HBr-modified Ge(100) (0.8 HBr nm⁻² added to the bare p(2×2) buckled-dimer surface), recoil ejection of Br from the surface, Br knocked outward at 0° to the surface normal, no atom higher, 1 Br-Ge bond to the substrate, 1.28 nm² supercell at 0 K by r2SCAN molecular dynamics (remark: not checked against measurements) => outward kinetic energy left to the Br once it has escaped (estimated after a recoil of 3.839 eV) 0.10 eV, outward kinetic energy left to the Br once it has escaped (estimated after a recoil of 4.947 eV) 1.37 eV